amorphous Si3N4, surface groups: 4.3 NH2/nm² + 4.3 NH/nm², reaction C3H4F3S* → C3H3F3 + S* + H* at a full inhibitor layer of CF3C2H4SH (bound by CF3C2H4SH + NH2* → C3H4SF3* + NH3; 3.4 per nm²), A = 1.16 nm² per cell
functional: transition-state theory on rev-vdW-DF2//r²SCAN+rVV10
remark: r2SCAN+rVV10 missed its lab check on layers' densities and losses; its edge-sharing tetrahedra may be unusually reactive; one patch of a glass that a learned potential made; the slab has a lower form
Arrhenius parameter Ea for the forward rate constant at 250 °C: 1.74 eV
250 °C rate constant in the forward direction, as log10(k/s⁻¹): -3.8
log10 of the reverse rate constant in s⁻¹ at 250 °C: 4.2

amorphous Al2O3 with 7.2 OH per nm², reaction C8H17S* + H* → OctSH at a full inhibitor layer of 1-octanethiol (bound by OctSH + OH* → C8H17S* + H2O; 4.5 per nm²), 1.11 nm² cell
functional: transition-state theory on r²SCAN+rVV10
remark: this method missed its lab check on layers' densities and losses; one patch of a glass that a learned potential made; the saddle may be that of another motion; the slab has a lower form
Arrhenius parameter Ea for the forward rate constant at 250 °C: 1.17 eV
log10 of the forward Arrhenius prefactor in s⁻¹ at 250 °C: 13.7
250 °C rate constant in the forward direction, as log10(k/s⁻¹): 2.4
log10 of the reverse rate constant in s⁻¹ at 250 °C: 8.6

amorphous SiO2 with 4.1 OH per nm², reaction C6H12BO3* + H* → C6H13BO3 at a full inhibitor layer of pinacolborane (bound by HBpin + H* → BC6H12O2* + H2; 2.8 per nm²), 1.45 nm² cell
functional: transition-state theory on HSE06-D3(BJ)//r²SCAN+rVV10
remark: r2SCAN+rVV10 missed its lab check on layers' densities and losses; one patch of a glass that a learned potential made; the reference surface relaxed to a lower form; the slab has a lower form
Arrhenius parameter Ea for the forward rate constant at 250 °C: 1.75 eV
250 °C rate constant in the forward direction, as log10(k/s⁻¹): -4.4
log10 of the reverse rate constant in s⁻¹ at 250 °C: 9.1
Ea,des of the gaseous product at 250 °C (Arrhenius): 0.58 eV
lg(k_des/s⁻¹) for gaseous product desorption, T = 250 °C: 11.4

a-HfO2 (6.7 OH/nm²), reaction C6H13S* + H* → HexSH at a full inhibitor layer of hexanethiol (bound by HexSH + OH* → C6H13S* + H2O; 4.2 per nm²), A = 1.19 nm² per cell
functional: transition-state theory on rev-vdW-DF2//r²SCAN+rVV10
remark: r2SCAN+rVV10 missed its lab check on layers' densities and losses; one patch of a glass that a learned potential made
Arrhenius parameter Ea for the forward rate constant at 250 °C: 0.24 eV
250 °C rate constant in the forward direction, as log10(k/s⁻¹): 10.6
log10 of the reverse rate constant in s⁻¹ at 250 °C: 11.3
Ea,des of the gaseous product at 250 °C (Arrhenius): 0.92 eV
lg(k_des/s⁻¹) for gaseous product desorption, T = 250 °C: 9.9

clean Mo(110) surface, reaction C2H3O* → CH3* + CO* at a full inhibitor layer of acetic acid (bound by AcOH → C2H3O* + O* + ½ H2; 3.9 per nm²), A = 1.54 nm² per cell
functional: transition-state theory on optB88-vdW//r²SCAN+rVV10
remark: r2SCAN+rVV10 missed its lab check on layers' densities and losses
Arrhenius parameter Ea for the forward rate constant at 250 °C: 1.27 eV
250 °C rate constant in the forward direction, as log10(k/s⁻¹): 0.5
log₁₀ of the forward reaction rate per surface site (s⁻¹) at 250 °C, back reaction ignored: 0.5

hydroxylated (-111) surface of monoclinic ZrO2, with 4.5 bridging OH groups per nm², reaction C6H11O* + H* → C6H12O at a full inhibitor layer of 3-hexyne (bound by hexyne + H* → C6H11*; 3.0 per nm²), A = 1.33 nm² per cell
functional: transition-state theory on optB88-vdW//r²SCAN+rVV10
remark: r2SCAN+rVV10 missed its lab check on layers' densities and losses
Arrhenius parameter Ea for the forward rate constant at 250 °C: 1.04 eV
250 °C rate constant in the forward direction, as log10(k/s⁻¹): 3.4
log10 of the reverse rate constant in s⁻¹ at 250 °C: 12.3
Ea,des of the gaseous product at 250 °C (Arrhenius): 1.25 eV
lg(k_des/s⁻¹) for gaseous product desorption, T = 250 °C: 6.4

Cu2O(100) surface bearing 5.6 bridging OH groups per nm², representing the native oxide of copper, reaction C6H11O* + H* → C6H12O at a full inhibitor layer of 3-hexyne (bound by hexyne + H* → C6H11*; 2.8 per nm²), A = 1.43 nm² per cell
functional: transition-state theory on optB88-vdW//r²SCAN+rVV10
remark: r2SCAN+rVV10 missed its lab check on layers' densities and losses
Arrhenius parameter Ea for the forward rate constant at 250 °C: 1.37 eV
250 °C rate constant in the forward direction, as log10(k/s⁻¹): -0.9
log10 of the reverse rate constant in s⁻¹ at 250 °C: 12.7
Ea,des of the gaseous product at 250 °C (Arrhenius): 1.47 eV
lg(k_des/s⁻¹) for gaseous product desorption, T = 250 °C: 5.0

clean Pt(111) surface, reaction C2H5O* → C2H4O + H* at a full inhibitor layer of ethanol (bound by EtOH → C2H5O* + ½ H2; 4.2 per nm²), A = 1.67 nm² per cell
functional: transition-state theory on r²SCAN+rVV10
remark: this method missed its lab check on layers' densities and losses; other bonds change too
Arrhenius parameter Ea for the forward rate constant at 250 °C: 0.83 eV
log10 of the forward Arrhenius prefactor in s⁻¹ at 250 °C: 13.5
250 °C rate constant in the forward direction, as log10(k/s⁻¹): 5.6
log10 of the reverse rate constant in s⁻¹ at 250 °C: 10.7
Ea,des of the gaseous product at 250 °C (Arrhenius): 0.64 eV
log10 of the pre-exponential factor for product desorption in s⁻¹ at 250 °C: 16.3

a-Ta2O5 (4.7 OH/nm²), reaction C5H13O3Si* + H* → C5H14O3Si at a full inhibitor layer of trimethoxy(propyl)silane (bound by Si(nPr)(OMe)3 + H* → SiC5H13O2* + CH4O; 1.6 per nm²), A = 1.27 nm² per cell
functional: transition-state theory on optB88-vdW//r²SCAN+rVV10
remark: r2SCAN+rVV10 missed its lab check on layers' densities and losses; a higher saddle may lie on the way; one patch of a glass that a learned potential made; other bonds change too; the slab has a lower form
Arrhenius parameter Ea for the forward rate constant at 250 °C: 1.37 eV
250 °C rate constant in the forward direction, as log10(k/s⁻¹): -1.0
log10 of the reverse rate constant in s⁻¹ at 250 °C: 4.4

clean Ru(0001) surface, reaction C2F3O2* → C2F3O* + O* at a full inhibitor layer of CF3COOH (bound by CF3COOH → C2O2F3* + ½ H2; 6.3 per nm²), A = 1.57 nm² per cell
functional: transition-state theory on r²SCAN+rVV10
remark: this method missed its lab check on layers' densities and losses
Arrhenius parameter Ea for the forward rate constant at 250 °C: 1.32 eV
log10 of the forward Arrhenius prefactor in s⁻¹ at 250 °C: 13.1
250 °C rate constant in the forward direction, as log10(k/s⁻¹): 0.4
log₁₀ of the forward reaction rate per surface site (s⁻¹) at 250 °C, back reaction ignored: 0.4

bare (100) face of TiN, reaction C5H13O2Si* → C3H7* + C2H6O2Si* at a full inhibitor layer of trimethoxy(propyl)silane (bound by Si(nPr)(OMe)3 → SiC5H13O2* + CH3O*; 1.7 per nm²), A = 1.78 nm² per cell
functional: transition-state theory on optB88-vdW//r²SCAN+rVV10
remark: r2SCAN+rVV10 missed its lab check on layers' densities and losses; an unconfirmed saddle; the saddle may be that of another motion; with estimated vibrations
Arrhenius parameter Ea for the forward rate constant at 250 °C: 1.61 eV
250 °C rate constant in the forward direction, as log10(k/s⁻¹): -2.1
log₁₀ of the forward reaction rate per surface site (s⁻¹) at 250 °C, back reaction ignored: -2.1

clean W(110) surface, reaction C6H13S* → C6H13* + S* at a full inhibitor layer of hexanethiol (bound by HexSH → C6H13S* + ½ H2; 6.1 per nm²), A = 1.48 nm² per cell
functional: transition-state theory on rev-vdW-DF2//r²SCAN+rVV10
remark: r2SCAN+rVV10 missed its lab check on layers' densities and losses; the reference surface relaxed to a lower form
Arrhenius parameter Ea for the forward rate constant at 250 °C: 0.44 eV
250 °C rate constant in the forward direction, as log10(k/s⁻¹): 8.8
log₁₀ of the forward reaction rate per surface site (s⁻¹) at 250 °C, back reaction ignored: 8.8

a-TiO2 (4.1 OH/nm²), reaction C6H11O* + H* → C6H12O at a full inhibitor layer of 3-hexyne (bound by hexyne + H* → C6H11*; 2.7 per nm²), A = 1.46 nm² per cell
functional: transition-state theory on r²SCAN+rVV10
remark: this method missed its lab check on layers' densities and losses; one patch of a glass that a learned potential made
Arrhenius parameter Ea for the forward rate constant at 250 °C: 0.70 eV
log10 of the forward Arrhenius prefactor in s⁻¹ at 250 °C: 13.1
250 °C rate constant in the forward direction, as log10(k/s⁻¹): 6.3
log10 of the reverse rate constant in s⁻¹ at 250 °C: 13.0
Ea,des of the gaseous product at 250 °C (Arrhenius): 1.27 eV
log10 of the pre-exponential factor for product desorption in s⁻¹ at 250 °C: 18.8

a-InGaZnO4 (6.9 OH/nm²), reaction C4H9S* + H* → BuSH at a full inhibitor layer of butanethiol (bound by BuSH + OH* → C4H9S* + H2O; 5.2 per nm²), A = 1.16 nm² per cell
functional: transition-state theory on optB88-vdW//r²SCAN+rVV10
remark: r2SCAN+rVV10 missed its lab check on layers' densities and losses; one patch of a glass that a learned potential made; the slab has a lower form
Arrhenius parameter Ea for the forward rate constant at 250 °C: 1.02 eV
250 °C rate constant in the forward direction, as log10(k/s⁻¹): 3.1
log10 of the reverse rate constant in s⁻¹ at 250 °C: 11.9
Ea,des of the gaseous product at 250 °C (Arrhenius): 0.93 eV
lg(k_des/s⁻¹) for gaseous product desorption, T = 250 °C: 8.8